{"formula": "β-OsP4", "sg": "P-1", "xc": "r²SCAN", "average volume of osmium atoms by Bader partitioning [Å^3]": 16.9, "average volume of phosphorus atoms by Bader partitioning [Å^3]": 15.4}
{"formula": "TiMn2C", "sg": "P4/nmm", "xc": "r²SCAN", "Ti-3d N(EF) per eV per Ti atom": 0.43, "Mn-3d N(EF) per eV per Mn atom": 0.43, "C-2p N(EF) per eV per C atom": 0.084}
{"formula": "C₆H₃O₂NCl₂", "sg": "P-1, no. 2", "xc": "r²SCAN+rVV10", "electron effective mass at 13° from [01−1] [m_e]": 3.6, "electron effective mass at 14° from the normal to the bc plane [m_e]": 5.3, "electron effective mass at 17° from [011] [m_e]": 19}
{"formula": "TlAg2TeBr8", "sg": "P2/m", "xc": "r²SCAN+rVV10", "ε2^inter(0.5 eV)": 0.39, "ε2^inter(0.75 eV)": 3.2, "ε2^inter(1 eV)": 2.0, "ε2^inter(1.25 eV)": 1.7, "ε2^inter(1.5 eV)": 1.5, "ε2^inter(2 eV)": 4.2}
{"formula": "La₃YSb₂", "sg": "Ibam, no. 72", "xc": "r²SCAN+rVV10", "electron occupation of the 5d subshell per lanthanum atom": 2.2, "occupied La 5d band centre relative to EF [eV]": -1.70, "electron occupation of the 4f subshell per lanthanum atom": 0.1, "occupied La 4f band centre relative to EF [eV]": -1.41, "electron occupation of the 4d subshell per yttrium atom": 2.1, "occupied Y 4d band centre relative to EF [eV]": -1.37}
{"formula": "Y₄GaPTe₂", "sg": "P2/m, no. 10", "xc": "r²SCAN+rVV10", "L*": 62, "a*": 1, "b* coordinate in CIELAB colour space": -2, "metric chroma C*ab": 2}
{"formula": "AuNb₂Te₄", "sg": "C2/m, no. 12", "xc": "r²SCAN+rVV10", "average Au Bader charge [e]": -0.15, "average Nb Bader charge [e]": 1.01, "average Te Bader charge [e]": -0.47}
{"formula": "Sr₂RhBiN", "sg": "P4/mmm, no. 123", "xc": "r²SCAN+rVV10", "wavelength of the reflectance dip [nm]": 740, "reflectance R(λ_dip) [%]": 44}